Compound; Space group; System; Method; Remark; Result
cubic boron arsenide; F4̄3m; (Be_B + C_As) complex, lowest-energy configuration for each charge state; hybrid DFT (HSE06); not checked against measurements; "change in charged-state formation energy at EF = VBM, q = -1, hydrostatic ΔV/V = -1.5% -148 meV; change in charged-state formation energy at EF = VBM, q = -1, hydrostatic ΔV/V = +1.5% 138 meV; ΔEf at -2% biaxial strain in the (001) plane, lowest-energy defect orientation, q = -1, EF = E_VBM -456 meV; ΔEf at +2% biaxial strain in the (001) plane, lowest-energy defect orientation, q = -1, EF = E_VBM 48 meV; strain-induced shift in formation energy for the lowest-energy defect orientation, uniaxial stress along [110], -1% strain, q = -1, EF = E_VBM -156 meV; strain-induced shift in formation energy for the lowest-energy defect orientation, uniaxial stress along [110], +1% strain, q = -1, EF = E_VBM 17 meV"
gaseous Co(CO)2(NO)(py)⁻; -; doublet, in loosely held pieces, anion of: dicarbonyl(nitrosyl)(pyridine)cobalt; ωB97X-D3(BJ); -; ZPE 3.064 eV
hydroxylated α-cristobalite SiO₂(101) (single silanols, 4.9 OH/nm²); -; "C atom (in C4H10O2Sb; bonded to 2 H, O and C; C-O 1.43 Å, C-C 1.51 Å) of the adsorbed product of the step O-H* + Sb(OEt)3 → O-Sb(OEt)2* + EtOH, at a coverage of 0.61/nm²"; r²SCAN on r²SCAN+rVV10 geometries; the product may have lower forms; C Bader charge (ground state) 0.54 e
cassiterite (tin dioxide); -; Zn_Sn defect, charge 0, spin 1, about C2v symmetry, nucleus: Zn with 4 O at 1.98 to 2.08 Å, part of the defect, 2.32 Å from the atom with the most spin; DD-PBE0 on HSE06 geometries; "a lower, rearranged state exists; the isotropic part lacks core polarization"; "⁶⁷Zn isotropic hyperfine interaction A_iso -3.96 MHz; b(⁶⁷Zn) (hyperfine convention A∥ = a + 2b) 0.12 MHz"
ZrSi2; Cmcm; S migration by the interstitial mechanism, at rest S takes a site of Si and pushes that atom out, at the highest saddle for diffusion in three dimensions, S next to 2 Si and 4 Zr, host Si displaced off the lattice sites; DFT (r2SCAN); rough, from a coarse k-mesh; relaxation volume 25.3 Å3
splitting of the silicon model compound Si(SiH₃)F₂-SiH₃ at the Si-Si bond by the HF₂⁻ anion in water; -; explicit solvation by 4 further H2O, 1 mol dm⁻³ etchant, associative mechanism as an alternative to the lowest route found; ωB97M-V/C-PCM//B3LYP-D4; "this method missed its lab check; rough, as a constrained structure stands in for a saddle"; Gibbs free energy barrier at 25 °C (largest rise from the reactants or any preceding minimum) 56.1 kJ/mol
zinc oxide; P6₃mc; wurtzite, [0001] tension at a fixed hydrostatic pressure of 8 GPa, other stress components relaxed, stress and strain relative to the hydrostatic state; RPBE; -; "true stress at 1% elongation 1.33 GPa; true stress at 2.5% elongation 3.52 GPa; true stress at 5% elongation 7.55 GPa; true stress at 7.5% elongation 12.0 GPa; true stress at 10% elongation 16.6 GPa; true stress at 12.5% elongation 21.4 GPa"
Hf₀.₅Zr₀.₅O₂:Lu (Pca2₁, 6.25% cation-site substitution, 1.56% of O sites vacant for charge balance); -; film orientation (111), biaxial strain +2%, one Hf₁₅Zr₁₅Lu₂O₆₃ SQS, switching path: uniform, polar ↔ spacer layer swap; r²SCAN+rVV10; "this method missed its lab check; real films switch at far lower fields"; "forward-switching intrinsic Ec, from the steepest gradient of the energy–polarization path 7.9 MV/cm; intrinsic Ec from the steepest slope of the path (backward) 7.5 MV/cm"
amorphous indium zinc oxide with an atomic In:Zn ratio of 2:1; -; O atom (bonded to 3 In and 1 Zn at 1.95 to 2.28 Å), defect-free quenched configuration #3; HSE06 on r²SCAN geometries; "such values missed their lab check; a learned potential made the glass"; NQCC C_Q for ¹⁷O -1.23 MHz
monoclinic zirconia; -; Mo_Zr defect, q = -1, S = 3/2, approximately C1 symmetry; PBEsol on HSE06 geometries; -; "combined contribution of all molybdenum atoms to the net spin magnetisation 2.26 electrons; combined contribution of all oxygen atoms to the net spin magnetisation 0.57 electrons; combined contribution of all zirconium atoms to the net spin magnetisation 0.17 electrons"
TiSi(210) slab with one Ag atom substituted at the Ti site 5.1 Å below its Si/Ti-terminated surface; -; setting with a > c > b; rev-vdW-DF2; -; "signed vertical distance of Ag above the clean slab's top atoms -5.14 Å; shift of Ag from its lattice site 0.10 Å; shortest d(Ag–Si) 2.53 Å; net charge on silver (Bader partitioning) -0.26 e; Δr_max (host atoms) 0.11 Å"
fragmentation of surface-bound Al(CH₃CH(CH₂)CH₃)3F into Al(CH₃CH(CH₂)CH₃)2F and CH₃CH(CH₂)CH₃ adsorbates on the (110) face of RuAl with a mixed aluminum–ruthenium top layer; -; -; RPBE//rev-vdW-DF2; -; Ea from the adsorbed reactant 0.34 eV